Computed values

| Compound | Functional | Remark | Pairing energy (energy cost of separating the pair) for neutral pair from neutral constituents [eV] |
|---|---|---|---|
| titanium atom replacing molybdenum next to a missing sulfur atom in a free-standing 2H-MoS<sub>2</sub> monolayer | HSE06 | not checked against measurements | 0.57 |
| rhenium atom replacing molybdenum next to a missing selenium atom in a free-standing 2H-MoSe<sub>2</sub> monolayer | HSE06 | not checked against measurements | 0.80 |
| Zr-doped 2H-WS<sub>2</sub> monolayer (free-standing) with Zr replacing W and a neighbouring adsorbed H atom | r2SCAN+rVV10 | the same atoms are lower as another defect; not checked against measurements | 1.57 |
| zirconium atom replacing tungsten next to a missing selenium atom in a free-standing 2H-WSe<sub>2</sub> monolayer | HSE06 | not checked against measurements | 0.22 |